Formula	Case	Theory	Remark	E_th (thermochemical, 0 K) [eV]
gas-phase dissociative ionization e⁻ + SiMe2(iBu) → SiMe(iBu)⁺ + CH3 + 2 e⁻	-	B2GP-PLYP-D3(BJ)//ωB97X-D3(BJ)	not checked against measurements	10.00
the gas-phase dissociative ionization e⁻ + MoO2(acac)2 → MoO2(acac) + acac⁺ (rearranged) + 2 e⁻	acac: acetylacetonato	B2GP-PLYP-D3(BJ)//ωB97X-D3(BJ)	not checked against measurements	11.88
gas-phase electron-impact dissociative ionization e + SnH2I2 → SnH2I⁺ + I + 2e	-	PBE0-D3(BJ)//ωB97X-D3(BJ)	not checked against measurements	10.21
the gas-phase dissociative ionization e⁻ + CoClBr2 → CoBr2 + Cl⁺ + 2 e⁻	-	ωB97M-V//ωB97X-D3(BJ)	not checked against measurements	14.64
gas-phase electron-impact dissociative ionization e + TiO(OH) → Ti(OH)⁺ + O + 2e	-	CCSD(T)//ωB97X-D3(BJ)	not checked against measurements; some of this molecule's thresholds have a large triples correction	13.62
reaction C2F5COF(g) + e⁻ → CF3CFCFO(g) + F⁻(g)	parent molecule: pentafluoropropionyl fluoride	PBE0-D3(BJ)//ωB97X-D3(BJ)	not checked against measurements	1.16
reaction GeH2I2(g) + e⁻ → GeHI2(g) + H⁻(g)	-	r²SCAN-D4//ωB97X-D3(BJ)	not checked against measurements	2.38
gas-phase dissociative electron attachment e⁻ + Mo(dmae) → Mo⁻ + dmae	dmae: 2-dimethylaminoethoxo	B2GP-PLYP-D3(BJ)//ωB97X-D3(BJ)	not checked against measurements	2.97
gas-phase dissociative ionization e⁻ + Ti(NH2)2(NMe2) → Ti(NH2)(NMe2)⁺ + NH2 + 2 e⁻	-	r²SCAN-D4//ωB97X-D3(BJ)	not checked against measurements	10.03
reaction RuOI2(g) + e⁻ → RuI2(g) + O⁻(g)	-	PBE0-D3(BJ)//ωB97X-D3(BJ)	not checked against measurements; a ground state's spin is unsure	2.85
reaction SeHCl(g) + e⁻ → SeH(g) + Cl⁻(g)	-	CCSD(T)//ωB97X-D3(BJ)	not checked against measurements	-1.07
gas-phase dissociative ionization e⁻ + NbO(OMe)3 → Nb(OMe)3 + O⁺ + 2 e⁻	-	r²SCAN-D4//ωB97X-D3(BJ)	not checked against measurements	21.71